Calculated properties

- amorphous InGaZnO4 cooled from the melt at 3 K/ps, 12 O atoms (those within 4 Å of the defect) at an O vacancy (charge 0; the missing O was bonded to 2 In, 1 Ga and 1 Zn; nearest metals Ga at 1.5 Å, Zn at 1.8 Å, In at 2.0 Å, In at 2.5 Å and Zn at 3.3 Å): r²SCAN (remark: not checked against measurements; a learned potential made the glass) average initial-state O 1s core-level binding energy shift relative to the same atoms in the defect-free structure -0.02 eV
- amorphous In-Ga-Zn oxide (In:Ga:Zn = 1:3:2), 96 O atoms, defect-free, quenched sample 7: r²SCAN (remark: not checked against measurements; a learned potential made the glass) mean initial-state O 1s core-level shift (CLS) of the 23 sites with 2 Ga and 1 Zn nearest neighbours, relative to the mean binding energy of all O sites 0.00 eV, mean initial-state 1s binding energy of the 8 O atoms bound to 3 Ga minus that of all O atoms 0.25 eV, mean initial-state O 1s core-level shift (CLS) of the 5 sites with 1 Ga and 2 Zn nearest neighbours, relative to the mean binding energy of all O sites -0.20 eV, mean initial-state O 1s core-level shift (CLS) of the 4 sites with 2 In and 1 Ga nearest neighbours, relative to the mean binding energy of all O sites -0.37 eV, mean initial-state O 1s core-level shift (CLS) of the 14 sites with 1 In and 2 Ga nearest neighbours, relative to the mean binding energy of all O sites 0.16 eV, site-averaged initial-state O 1s core-electron binding energy (CEBE) shift in the 1 In + 2 Ga + 1 Zn coordination environment (5 sites, zero at the mean of all O) 0.49 eV
- HfO2/SiO2 doped with La on (001)-oriented Si, model's 20 O atoms bonded to two Si in the amorphous SiO2 on the channel's upper face in a stack: PBEsol on HSE06 geometries (remark: atoms' shifts narrowly missed their lab check; one small model of the interface) avg. initial-state O 1s CLS w.r.t. the average BE within a-SiO2 on the upper channel face 0.00 eV, minimum initial-state O 1s BE shift vs. the mean BE inside a-SiO2 on the channel's top face -0.22 eV, highest O 1s binding energy shift neglecting final-state effects, measured from the average line inside the amorphous SiO2 atop the channel 0.33 eV
- amorphous In-Ga-Zn-O (In:Ga:Zn = 4:1:1), 23 O atoms (those within 4 Å of the defect) at an O vacancy holding one H (charge -1; as H on metal; the missing O was bonded to 3 In and 1 Ga; nearest metals In at 1.6 Å, In at 1.7 Å, In at 2.5 Å, In at 3.3 Å and In at 3.4 Å): r²SCAN (remark: not checked against measurements; a learned potential made the glass; it may ionize in a larger cell; metals trap two of the electrons, and in HSE06 such forms are almost never as stable as charge +1; without the cell's charged background, about 0.2 eV higher per unit of positive charge) average initial-state O 1s core-level binding energy shift relative to the same atoms in the defect-free structure -0.18 eV
- amorphous In-Ga-Zn-O (In:Ga:Zn = 10:1:1), 19 O atoms (those within 4 Å of the defect) at an O vacancy holding one H (charge -1; as H on metal; the missing O was bonded to 3 In and 1 Zn; nearest metals In at 1.7 Å, In at 2.0 Å, In at 2.3 Å, In at 3.5 Å and In at 3.9 Å): r²SCAN (remark: not checked against measurements; a learned potential made the glass; it may ionize in a larger cell; metals trap two of the electrons, and in HSE06 such forms are almost never as stable as charge +1; without the cell's charged background, about 0.2 eV higher per unit of positive charge) average initial-state O 1s core-level binding energy shift relative to the same atoms in the defect-free structure -0.01 eV
- a-Al2O3 on a-InGaZn4O7, model's 8 O atoms bonded to two Zn, one Ga and one In in the amorphous InGaZn4O7 in a stack: PBEsol on HSE06 geometries (remark: atoms' shifts narrowly missed their lab check; one small model of the interface) mean initial-state O 1s BE shift vs. the mean line inside the a-InGaZn4O7 0.15 eV, minimum O 1s binding-energy shift in the initial-state approximation, referenced to the mean line inside the amorphous InGaZn4O7 layer -0.23 eV, max initial-state ΔE_B(O 1s) relative to the average E_B inside the amorphous InGaZn4O7 0.36 eV
- amorphous In-Ga-Zn-O (In:Ga:Zn = 1:1:4), 18 non-hydroxyl O atoms (those within 4 Å of the defect) at an O vacancy holding two H (charge +2; as one H on metal and a hydroxyl; the missing O was bonded to 1 Ga and 2 Zn; nearest metals Ga at 1.8 Å, Zn at 1.9 Å, Zn at 2.9 Å, Ga at 3.3 Å and Zn at 3.4 Å): r²SCAN (remark: not checked against measurements; a learned potential made the glass; without the cell's charged background, about 0.2 eV higher per unit of positive charge) average initial-state O 1s core-level binding energy shift relative to the same atoms in the defect-free structure 0.15 eV
- ZrO2 on SiO2/Si(001), model's 2 O atoms bonded to three Zr and one Si in the amorphous ZrO2 in a stack: PBEsol on HSE06 geometries (remark: atoms' shifts narrowly missed their lab check; one small model of the interface; includes this model's interface dipole) avg. initial-state O 1s CLS w.r.t. the average BE within a-SiO2 on the upper channel face 0.49 eV, minimum initial-state O 1s BE shift vs. the mean BE inside a-SiO2 on the channel's top face 0.48 eV, highest O 1s binding energy shift neglecting final-state effects, measured from the average line inside the amorphous SiO2 atop the channel 0.50 eV